DFT results

Within HSE06 on r2SCAN geometries, palladium replacing silicon at the Shockley partial of 90° character in silicon in Fd-3m (Burgers vector 1/6⟨112⟩, line along ⟨110⟩, glide plane (111), core structure: glide set, with the single-period reconstruction, one defect per 15.4 Å of line) (remark: the same calculation in r2SCAN missed its lab check) is found to have a binding energy to the dislocation (positive if they attract, Fermi level 0.1 eV above the valence band) of 1.62 eV and a binding energy to the dislocation (positive if they attract, Fermi level 0.98 eV above the valence band) of 1.87 eV. Within r2SCAN, Ti on Ga's site at the As core of the 30° Shockley partial in GaAs in F-43m (Burgers vector 1/6⟨112⟩, line along ⟨110⟩, glide plane (111), core structure: glide set, with its core atoms paired along the line, one defect per 16.0 Å of line) (remark: this method missed its lab check in Si; includes the potential of a charged line, which depends on the cell) is found to have a binding energy to the dislocation (positive if they attract, Fermi level 0.1 eV above the valence band) of 0.20 eV and a binding energy to the dislocation (positive if they attract, Fermi level 0.65 eV above the valence band) of 0.98 eV. Tantalum on the silicon sublattice at the Si core of a basal 90° Shockley partial in silicon carbide in P63mc (4H polytype, Burgers vector 1/3⟨1-100⟩, line along ⟨11-20⟩, glide plane (0001), core structure: glide set, with the single-period reconstruction, one defect per 12.3 Å of line) was studied in HSE06 on r2SCAN geometries (remark: the same calculation in r2SCAN missed its lab check in Si), where its binding energy to the dislocation (positive if they attract, Fermi level 0.76 eV above the valence band) equals 0.82 eV and its binding energy to the dislocation (positive if they attract, Fermi level 2.61 eV above the valence band) equals 1.65 eV.